Simulation summary

According to rev-vdW-DF2, ordered Hf$_{0.5}$Zr$_{0.5}$S$_{1.75}$Se$_{0.25}$ in P3m1 has a conduction-band effective mass of 0.61 m0.
At the DFT-r2SCAN level, InAl5P2As4 in P3m1 shows a conduction-band effective mass of 0.35 m0.
According to r2SCAN+D3(BJ), Hf$_{3}$S$_{5}$Se in Cm (+0.75% shear deformation between [010] and [100]) (remark: doubtful) has a conduction-band effective mass of 0.60 m0.
According to r2SCAN+D3(BJ), C2Cl3N in Cmc21 (at 3 GPa) (remark: doubtful) has a conduction-band effective mass of 1.73 m0.
At the r2SCAN-L level, TlH$_{2}$N in P2$_{1}$/m (biaxially strained by +1.5% in the (001) plane, cell otherwise fixed) (remark: doubtful: a control may not isolate what it is meant to, or may not be quite as described) shows a conduction-band effective mass of 0.37 m0.
According to DFT-HSE06, LiCd$_{2}$GaS$_{4}$ in I-4 has a conduction-band effective mass of 0.23 m0.
According to rVV10, C$_{10}$H$_{10}$Cl$_{4}$N$_{2}$Pt in C2/m has a conduction-band effective mass of 2.68 m0.
At the DFT-r2SCAN level, Cd$_{5}$Zn$_{2}$Se$_{2}$Te$_{5}$ in R3m shows a conduction-band effective mass of 0.11 m0.
At the rVV10 level, C3HClTe3 in P21/c shows a conduction-band effective mass of 0.99 m0.
According to HSE06+D3(BJ), C$_{16}$H$_{10}$ZnN$_{4}$S$_{4}$ in C2 (+2% isotropic strain within the (010) plane) (remark: doubtful: the result may have an error that comes from the set-up or the analysis) has a conduction-band effective mass of 2.62 m0.
At the TM level, C$_{26}$H$_{18}$N$_{4}$Ni in Cmc2$_{1}$ shows a conduction-band effective mass of 2.19 m0.
According to AK13, ordered GaSe$_{0.5}$S$_{0.5}$ in P2/m (-1% axial strain in the [010] direction) has a conduction-band effective mass of 0.49 m0.
At the DFT-r2SCAN level, KVCl6 in F-43m (+2% uniaxial strain along [111], other dimensions held) (remark: doubtful) shows a conduction-band effective mass of 2.01 m0.
At the DFT (LDA) level, MgCdZnSnS$_{4}$ in I-4 shows a conduction-band effective mass of 0.54 m0.
At the MS1 level, RbFeF$_{6}$ in R-3 (remark: doubtful) shows a conduction-band effective mass of 7.00 m0.
At the TASK level, YGaAl$_{2}$N$_{4}$ in C2/m shows a conduction-band effective mass of 0.47 m0.
According to DFT-HSE06, KNbO$_{3}$ in P4mm (-2% isotropic strain within the (110) plane) has a conduction-band effective mass of 0.42 m0.
According to SCAN+rVV10, C3H12GaN in R3m (remark: doubtful) has a conduction-band effective mass of 2.13 m0.
At the optB88-vdW level, SnGeO$_{3}$ in Cmcm (remark: doubtful: it relaxed to a cell whose proportions differ from the given one's by over 8%) shows a conduction-band effective mass of 0.63 m0.
According to rev-vdW-DF2, GaBN2 in Aem2 (on the lattice of AlBN2) has a conduction-band effective mass of 0.71 m0.
According to DFT-PBEsol, Sc$_{6}$WO$_{12}$ in R-3 (-1% axial strain in the [1-100] direction) (remark: doubtful) has a conduction-band effective mass of 3.79 m0.
At the r2SCAN+D4 level, C$_{4}$H$_{9}$PO$_{4}$S in Pc shows a conduction-band effective mass of 2.97 m0.
According to EV93, BaRhO$_{6}$Br in P312 has a conduction-band effective mass of 2.12 m0.
At the DFT-r2SCAN level, Mg$_{2}$CdS$_{2}$Te in Cmc2$_{1}$ shows a conduction-band effective mass of 0.23 m0.